First-principles data

compound & symmetry & system & theory & result \\
\hline
scandium gallium oxide (Sc₄Ga₂O) & I4/mmm, no. 139 & (100) face, 10.4 Å film & DFT (PBEsol) & density of states within about 0.2 eV of the Fermi energy 0.779 states/eV per atom \\
intermetallic Pd₃Au₄ & Immm, no. 71 & (010) face, 5.9 Å film & hybrid DFT (HSE06) & density of states within about 0.2 eV of the Fermi energy 0.327 states/eV per atom \\
Y3Pd2Al & P4/mmm & (110) surface, 9.8 Å film & DFT (PBEsol) & density of states within about 0.2 eV of the Fermi energy 0.621 states/eV per atom \\
intermetallic Ta₈Nb & I4/mmm, no. 139 & (110) face, 20.9 Å film & DFT (r2SCAN) & density of states within about 0.2 eV of the Fermi energy 1.309 states/eV per atom \\
nickel tantalum sulfide (NiTa₂S₆) & C2/m, no. 12 & - & r²SCAN+D3(BJ) & density of states within about 0.2 eV of the Fermi energy 0.121 states/eV per atom \\
SSiU & P4/nmm, no. 129 & - & DFT (r2SCAN) & density of states within about 0.2 eV of the Fermi energy 0.706 states/eV per atom; spin polarization near the Fermi level 58.07 %; maximum site-projected spin moment 1.821 μB \\
SnTe₂ (tin ditelluride) & P3̄m1, no. 164 & (0001) face, 22.8 Å film & HISS & density of states within about 0.2 eV of the Fermi energy 0.428 states/eV per atom \\
intermetallic Y₄ZnGa₃ & Imm2, no. 44 & (010) face, 4.3 Å film & hybrid DFT (HSE06) & density of states within about 0.2 eV of the Fermi energy 0.761 states/eV per atom \\
intermetallic Sc₄Pt₂CuZn & R3̄m, no. 166 & (112̄0) face, 6.9 Å film & DFT (PBEsol) & density of states within about 0.2 eV of the Fermi energy 0.827 states/eV per atom \\
intermetallic Pd₄Au₅ & Immm, no. 71 & (010) face, 8.5 Å film & hybrid DFT (HSE06) & density of states within about 0.2 eV of the Fermi energy 0.463 states/eV per atom \\
intermetallic LaY₄ & R3̄m, no. 166 & (0001) face, 14.4 Å film & r²SCAN+SOC & density of states within about 0.2 eV of the Fermi energy 1.678 states/eV per atom \\
intermetallic Y₆PdCu₅ & Cmmm, no. 65 & (010) face, 21.8 Å film & HISS & density of states within about 0.2 eV of the Fermi energy 0.549 states/eV per atom \\
magnesium lanthanum rhodium germanide (MgLaRhGe₂) & I4̄m2, no. 119 & - & EV93 & density of states within about 0.2 eV of the Fermi energy 0.433 states/eV per atom \\
intermetallic Ru₂Ni₂Cu₃ & R3m, no. 160 & (112̄0) face, 6.4 Å film & AM05 & density of states within about 0.2 eV of the Fermi energy 1.193 states/eV per atom \\
hafnium aluminum nitride (Hf₆Al₂N) & Fm3̄m, no. 225 & - & DFT (PBEsol) & density of states within about 0.2 eV of the Fermi energy 0.921 states/eV per atom; arithmetic mean of the Voigt and Reuss shear moduli 52.09 GPa; E_VRH 138.8 GPa; C11 177.1 GPa; C12 119.0 GPa; C44 76.97 GPa \\
intermetallic ScPt₅Zn₄ & P4/mmm, no. 123 & (101) face, 11.4 Å film & hybrid DFT (HSE06) & density of states within about 0.2 eV of the Fermi energy 0.237 states/eV per atom \\